Hf2TiN2 in R-3m, +3.38% shear strain between [0001] and [1-100] by HSE03+SOC (remark: doubtful: the average over energy may be far from the value at the Fermi level itself, and can even change the other way) => electronic density of states near the Fermi level (within about 0.2 eV) 0.313 states/eV per atom
Mo1 Pd1 Zr2 in Fm3̄m by OFR2 (remark: doubtful) => mean Fermi velocity ⟨v_F⟩ 4.147 10⁵ m/s
BaPt in P63/mmc by r²SCAN+rVV10 => formation energy per atom -0.86 eV atom⁻¹
Co1 Ni1 Sb4 W2 in P3̄m1 by rMS-RPBEl => electronic density of states near the Fermi level (within about 0.2 eV) 0.451 states/eV per atom
In4GaP2Sb3 in R3m, +2.4% biaxial strain in the (0001) plane by r2SCAN => unit-cell edge length a 4.497 Å, unit-cell parameter c 53.27 Å, ρ_calc 5.107 g/cm^3, mean distance to the closest neighbouring atom 2.657 Å, shortest bond length from P to its first coordination sphere 2.560 Å, longest P–X distance (X = first-shell neighbor) 2.693 Å
Pd1 Pt5 in Cmmm by MS0 => electronic density of states near the Fermi level (within about 0.2 eV) 1.643 states/eV per atom
LaYTl2S4 in P2/m by PBEsol => mean atomic volume 26.6 Å³ per atom
Hg2 Mg1 Te3 in Cmc2₁ by r2SCAN => average electron effective mass 0.07 m₀
Ga2 Se2 Te1 in I4₁md, -3% biaxial strain in the (110) plane by HSE06 => theoretical minimum direct energy gap 2.495 eV, strain energy E_s 7.456 meV atom⁻¹, mean biaxial stress (tension positive) -1.413 GPa
Al1 Fe1 O3 in Amm2 by PBEsol (remark: not the ground state; without LO-TO splitting) => highest-frequency Γ mode without LO–TO splitting 745 cm-1
Be1 Cd3 Se1 Te3 in Amm2 by MACE-MPA-0 (machine-learned potential) => formation energy per atom -0.47 eV atom⁻¹
ordered W₀.₅Mo₀.₅O₃ in R3m, +2% uniaxial strain along [0001] by ωB97X => mean atomic volume 14.3 Å³ per atom